First-principles data

α-quartz SiO2, oxygen divacancy, charge +1, spin 1/2, about C1 symmetry, nucleus: O with 2 Si at 1.61 to 1.64 Å, 1.64 Å from the atom with the most spin, the lower in isotropic coupling's size of 2 such / DD-PBE0 on HSE06 geometries (remark: this charge is never the stable one) / isotropic hyperfine interaction with the oxygen-17 nucleus: -22.5 MHz / ¹⁷O dipolar hyperfine coupling T (A∥ = a_iso + 2T): -10.5 MHz / ¹⁷O NQCC: -5.60 MHz / ∫(ρ↑ − ρ↓) dV over the atom's Voronoi cell: 0.063 electrons